First-principles data

Formula & Space group & System & Method & Work function [eV] \\
\hline
Fe2Co2Pd & I4/mmm & (101) surface, 10.9 Å film & r²SCAN & 4.31 \\
In3SnBi & C2/m & (100)-oriented surface, 11.4 Å slab & GGA-PBEsol & 4.06 \\